## Ti(N(CH3)2)2Cl2 adsorbed on Si-terminated C54-TiSi2(111) precovered with 8.8 Cl per nm², 1.36 nm² cell
RPBE//rev-vdW-DF2 results
remark: the same calculation in rev-vdW-DF2 missed its lab check on clean surfaces; the surface itself rearranges; the layer rearranges into a lower form than its reference; the search may have missed a lower arrangement of the layer; may include a further rebuilding of the surface
adsorption energy ΔE_ads (exothermic negative): 0.39 eV

## clean In2O3(111) (bixbyite, space group Ia-3), Mo atom (bonded to 6 F, and to O of the surface) of intact adsorbed MoF6, coverage 0.56 per nm²
PBEsol ΔSCF on r²SCAN+rVV10 geometries results
remark: not checked against measurements; partly dissociated, with a bond stretched by over 18%; at best metastable, as a reacted form is lower; a bond of the surface opens; less sure, as electrons probably drifted into a level that the hole pulls down; less sure for a transition metal in a compound
Mo 3d5/2 CLS relative to Mo coordinated to 6 F in an isolated MoF6 molecule: -4.39 eV

## hexagonal MoP (molybdenum phosphide) (P-6m2, #187), unsupported (0001) film with a thickness of 1.11 nm, made, 7 atomic layers, both faces Mo-terminated, with 5.5 Cl atoms/nm² adsorbed in an ordered layer on the top face, 300 K, current along [11-20], by projection on atomic spheres
DFT-r2SCAN results
remark: the adsorbed atoms are so close that they probably repel and overlap
proportion of the total ballistic conductance G_bal in atomic plane 6 from the top (a plane of phosphorus): 0.8 %
proportion of the total ballistic conductance G_bal in atomic plane 7 from the top (a plane of molybdenum): 21.1 %

## an N vacancy near the interface of SiO2 on GaN(1-100), 1.7 Å into the GaN from interface 1, at a site bonded to 4 Ga
DFT-r2SCAN results
remark: one site in one model; one charge is only metastable; the defect moves or rebonds away from this site; includes a wider rearrangement of the stack; its rebonding leaves an atom further out short of a bond; the same calculation in HSE06 missed its lab check
+3/+2 trap level above the GaN valence band edge: -0.65 eV